{"compound": "rock-salt HfN", "space_group": "Fm-3m, no. 225", "method": "LDA (VWN)", "average DOS within approximately ±0.2 eV of the Fermi level [states/eV per atom]": 0.309, "mean Fermi velocity ⟨vF⟩ [10⁵ m/s]": 10.81}
{"compound": "CdAl", "space_group": "R-3m", "system": "(10-10) surface, 5.1 Å film", "method": "PBEsol+D3(BJ)", "remark": "doubtful", "average DOS within approximately ±0.2 eV of the Fermi level [states/eV per atom]": 0.274}